Simulation summary

When Cs2Na2TeS [P4mm] ((1+1) SL) is calculated with PET-MAD-S 1.6 (machine-learned potential), the energy of formation is -1.27 eV per atom.
When HfZrV2Si2Ge2 [Pmm2] ((2+2) SL) is calculated with GGA-PBEsol, the calculated band gap is 0.00 eV.